Calculated properties

| compound | system | theory | minimum Ag-Cu distance [Å] | Bader charge of the Ag solute [e] | segregation-induced normal expansion of the grain boundary, relative to the undecorated boundary [Å] |
|---|---|---|---|---|---|
| Ag at the Σ17 (410)[001] symmetric tilt grain boundary in fcc Cu | occupying Cu lattice sites, 3.79 solutes per nm² | r²SCAN | 2.65 | -0.03 | 0.11 |